DFT results

We ran r2SCAN on the (100) surface of BiTaO4 [P-1] and found that its ionization potential is 5.8 eV. When the (11-1) facet of N1 Te3 Y3 [P21/c] is calculated with r²SCAN+rVV10, the ionization potential is 5.1 eV. We ran r2SCAN on the (211) facet of hafnia (HfO2) [Pbca] and found that its ionization potential is 6.9 eV. When the (110) facet of Ca5 Ga6 O14 [Cmc21] is calculated with r2SCAN, the ionization potential is 6.0 eV. When the (0001) surface of CsPt2S3 [R-3m] is calculated with r²SCAN+rVV10, the ionization potential is 3.1 eV. We ran r2SCAN on the (10-14) surface of Zn4Ga5Al3O16 [R-3m] and found that its ionization potential is 6.5 eV. When the (010) facet of tricalcium tungstate (Ca3WO6) [P21/c] is calculated with r2SCAN, the ionization potential is 6.0 eV. When the (100) surface of Cs2MgHfO4 [I-4] is calculated with r2SCAN, the ionization potential is 3.8 eV. We ran r2SCAN on the (100) facet of O7 Se2 Tb2 [P42/ncm] (remark: 4f levels left out) and found that its ionization potential is 7.4 eV. We ran r2SCAN on the (10-14) facet of soda niter (sodium nitrate) and found that its ionization potential is 6.8 eV. We ran r2SCAN on the (100) surface of MgS2 [Pa-3] and found that its ionization potential is 5.8 eV. We ran r²SCAN+rVV10 on the (10-1) facet of aluminium phosphate (AlPO4) [P21] and found that its ionization potential is 7.8 eV. When the (10-14) facet of Mg2 Mo3 O12 Sr1 [R-3c] is calculated with r2SCAN, the ionization potential is 7.4 eV. When the (110) surface of Y5Si3N9 [Cmce] is calculated with r2SCAN, the ionization potential is 4.6 eV. When the (101) facet of Be1 In4 Se7 [C2] is calculated with r2SCAN, the ionization potential is 6.4 eV. When the (0001) surface of KNbO2 [P63/mmc] is calculated with r2SCAN, the ionization potential is 2.7 eV. We ran r2SCAN on the (001) facet of O9 Sn3 W2 [P-1] and found that its ionization potential is 7.2 eV. We ran r2SCAN on the (110) surface of Ba2Si3O6(TeO3)2 [P213] and found that its ionization potential is 5.7 eV. We ran r²SCAN+rVV10 on the (100) facet of As1 S1 Tm1 [Pnma] (remark: 4f levels left out) and found that its ionization potential is 5.7 eV. When the (100) facet of Ge1 Na1 Nb1 O5 [P21/c] is calculated with r²SCAN+rVV10, the ionization potential is 8.5 eV. When the (10-14) facet of Na1 Sb1 Te2 [R-3m] is calculated with r²SCAN+rVV10, the ionization potential is 4.7 eV. When the (101) facet of carbon dioxide (CO2) [P42/mnm] is calculated with r2SCAN, the ionization potential is 9.2 eV. When the (101) facet of Ca2 Na1 O1 Sb1 [P4/mmm] is calculated with r²SCAN+rVV10, the ionization potential is 2.4 eV. We ran r²SCAN+rVV10 on the (11-24) facet of As1 Be1 K1 [P63/mmc] and found that its ionization potential is 3.7 eV. We ran r2SCAN on the (110) facet of Ca1 In4 Te3 [I4/mcm] and found that its ionization potential is 4.1 eV. We ran r2SCAN on the (310) facet of Bi2 O9 W2 [Pbcn] and found that its ionization potential is 7.3 eV. We ran r²SCAN+rVV10 on the (100) surface of HfSnS3 [P21/c] and found that its ionization potential is 5.3 eV. When the (001) surface of In2Ga3O7 [P21/m] is calculated with r2SCAN, the ionization potential is 4.9 eV. We ran r²SCAN+rVV10 on the (001) facet of Ni1 Pd1 S3 [P21/m] (no spin) and found that its ionization potential is 5.2 eV. When the (100) surface of Ag2AuCrS4 [Pbam] is calculated with r2SCAN, the ionization potential is 5.6 eV. We ran r²SCAN+rVV10 on the (0001) facet of Bi2 Li2 Na2 Sr1 [R-3m] and found that its ionization potential is 2.5 eV. We ran r²SCAN+rVV10 on the (0001) surface of IrSiTe3 [R-3] and found that its ionization potential is 5.1 eV.